* single Co adatom on Ru(0001) with In in a quarter of its top layer: transition-state theory on RPBE with PBEsol's prefactor (remark: not checked against measurements; the added element's arrangement is assumed) hopping rate per path in the easiest direction at 25 °C 0.00024 s⁻¹, hopping rate per path in the easiest direction at 100 °C 0.43 s⁻¹, hopping rate per path in the easiest direction at 250 °C 2200 s⁻¹, hopping rate per path in the easiest direction at 400 °C 250000 s⁻¹
* lone Ir adatom on a single pseudomorphic Ir layer supported on Cu(111): transition-state theory on r²SCAN+rVV10 (remark: not checked against measurements; the adatom is partly embedded, or the surface buckles under it; the added element's arrangement is assumed; the prefactor is assumed, and may be tenfold off) hopping rate per path in the easiest direction at 25 °C 2.4e+08 s⁻¹, hopping rate per path in the easiest direction at 100 °C 2.3e+09 s⁻¹, hopping rate per path in the easiest direction at 250 °C 3.3e+10 s⁻¹, hopping rate per path in the easiest direction at 400 °C 1.6e+11 s⁻¹
* single Ru adatom on W(110) with Sb in a quarter of its top layer: transition-state theory on PBEsol with r²SCAN+rVV10's prefactor (remark: not checked against measurements; the adatom is metastable, as it's lower once it enters or rearranges the surface; the adatom is partly embedded, or the surface buckles under it; the added element's arrangement is assumed) hopping rate per path in the easiest direction at 25 °C 3.9e-10 s⁻¹, hopping rate per path in the easiest direction at 100 °C 9.2e-06 s⁻¹, hopping rate per path in the easiest direction at 250 °C 0.88 s⁻¹, hopping rate per path in the easiest direction at 400 °C 510 s⁻¹
* a single Ru adatom on one layer of pseudomorphic W on Ta(110): transition-state theory on r²SCAN+rVV10 (remark: not checked against measurements; the added element's arrangement is assumed) hopping rate per path in the easiest direction at 25 °C 0.0066 s⁻¹, hopping rate per path in the easiest direction at 100 °C 4.7 s⁻¹, hopping rate per path in the easiest direction at 250 °C 8300 s⁻¹, hopping rate per path in the easiest direction at 400 °C 530000 s⁻¹
* a single Ru adatom on fcc Co(100): transition-state theory on r²SCAN+rVV10 with RPBE's prefactor (remark: this method missed its lab check on barriers) hopping rate per path in the easiest direction at 25 °C 0.37 s⁻¹, hopping rate per path in the easiest direction at 100 °C 140 s⁻¹, hopping rate per path in the easiest direction at 250 °C 130000 s⁻¹, hopping rate per path in the easiest direction at 400 °C 5.4e+06 s⁻¹